DFT results

crystal  symmetry  system  theory  remark  result
regular Si-O bond near the a-Al<sub>2</sub>O<sub>3</sub>/a-SiO<sub>2</sub> interface  -  0.4 Å into the amorphous Al2O3 from interface 1, total charge 0, reaction: Si-O + HF → Si-F + H-O  DFT-HSE06  one path at one site in one model; an end point may not be fully relaxed; not checked against measurements  TS energy referenced to the separated reactants, neutral site and gas-phase HF 1.70 eV; E<sub>FS</sub> relative to neutral site + HF(g) 0.92 eV
amorphous mixed oxide of indium, gallium and zinc in the atomic proportions 4:2:3  -  In atom (bonded to 5 O; 3.78 Å from the defect) at an O vacancy with one H 3.4 Å away (charge -1; as H on metal; the missing O was bonded to 1 In, 1 Ga and 2 Zn; the metals nearest to the vacant site are In at 1.4 Å, In at 2.1 Å, In at 2.1 Å, Zn at 3.0 Å and Ga at 3.4 Å)  LAK on r²SCAN geometries  such values missed their lab check, which had only other elements; a learned potential made the glass; metals trap two of the electrons, and in HSE06 such forms are almost never as stable as charge +1  ¹¹⁵In quadrupole coupling C_Q (eQV_zz/h) -182 MHz
interstitial boron at the commensurate interface between Al<sub>3</sub>Sc(111) and the nitrogen-terminated TiN(111) surface  -  Γ = 1/0.87 atoms/nm², 1:4 interface supercell, twisted by 0°, TiN lattice strained -3.4% and -3.4%  DFT-r2SCAN  not checked against measurements; an idealized interface, with no sites tried inside the TiN  E<sub>seg</sub>,min (bulk interstitial reference in Al<sub>3</sub>Sc, negative = bound) -0.04 eV
monoclinic ZrO2  P21/c  C on O's site, on the O site with 3 Zr neighbours at a mean 2.09 Å, net spin 0 μB at charge +6 and 1 μB at charge +5  DFT-r2SCAN  it has rearranged away from the named sites; one charge is never the lowest (negative U); an unsure charge correction  configuration coordinate displacement ΔQ for the +6/+5 transition 2.51 amu^½ Å; maximum displacement of any atom between the q = +6 and q = +5 geometries 0.25 Å